First-principles data

At the AM05 level, the Co3PdNi6 (010) surface [P21/m] (7.0 Å thin film) shows a DOS within ~0.2 eV of EF of 1.339 states/eV per atom, a DOS spin polarization near EF of -80.55 % and a maximum atom-resolved spin moment of 1.904 Bohr magnetons.